DFT results

Compound; Symmetry; Case; Functional; Remark; Electron effective mass m* [m0]
YSc3In2N6; Amm2; (001)-plane biaxial strain: -1.2%; vdW-DF-cx; doubtful; 0.37
thiourea phase V (CH4N2S); -; [001] axis strained uniaxially by -1.2%; r2SCAN; -; 1.43